Calculated properties

r2SCAN meta-GGA gives Ba3Lu4O9 in R32 a hole effective mass m$_{h}$* harmonically averaged over directions of 1.048 m₀. r2SCAN meta-GGA gives BeAuVO4 in I-4 (remark: doubtful) a hole effective mass m$_{h}$* harmonically averaged over directions of 2.280 m₀.